Simulation summary

* CaZnGe (P63/mmc): PET-OMat-S (machine-learned potential) volume 22 Å³ per atom